- low-density amorphous InGaZnO4 (5.24 g/cm³), O atom (bonded to 1 In, 1 Ga and 1 Zn; 3.78 Å from the defect) at interstitial H (charge +1; as a hydroxyl; nearest metals Zn at 2.7 Å, Zn at 2.7 Å, Zn at 2.7 Å, Zn at 3.5 Å and In at 3.8 Å): r²SCAN (remark: such values missed their lab check; a learned potential made the glass) quadrupole coupling C_Q of ¹⁷O 4.72 MHz, field-gradient asymmetry η 0.61